First-principles data

When an O atom (bonded to 1 In, 1 Ga and 2 Zn; 2.67 Å from the defect) at interstitial H (charge -1; as H on metal; nearest metals In at 1.8 Å, Zn at 1.9 Å, Zn at 2.1 Å, Zn at 2.3 Å and In at 3.2 Å) in amorphous InGaZnO4 (cooled at 3 K/ps) is calculated with r2SCAN (remark: not checked against measurements; a learned potential made the glass; usually not the lowest form at this charge; includes a lasting rearrangement of the glass; without the cell's charged background, about 0.2 eV higher per unit of positive charge; with the core hole its sign may differ), the ΔE_B(O 1s, initial state) with respect to the pristine-film O average is -0.05 eV and the defect-induced initial-state shift in the O 1s binding energy of the same atom is -0.02 eV.